gaseous Co(acac)(C2H4), name: (acetylacetonato)(ethylene)cobalt; ωB97M-V//ωB97X-D3(BJ); proportion of Co 3d character in the extra electron's orbital in the optimised anion structure: 84 %; proportion of Co 4s character in the extra electron's orbital in the optimised anion structure: 10 %; root-mean-square orbital radius r_rms of the excess electron (relaxed anion): 1.1 Å
isolated Al adatom on Ru(10-10); transition-state theory on PBEsol (remark: the same calculation in r2SCAN+rVV10 missed its lab check on barriers); single-path hopping rate in the second most favorable direction at 25 °C: 1.6e-06 s⁻¹; single-path hopping rate in the second most favorable direction at 100 °C: 0.0079 s⁻¹; single-path hopping rate in the second most favorable direction at 250 °C: 130 s⁻¹; single-path hopping rate in the second most favorable direction at 400 °C: 29000 s⁻¹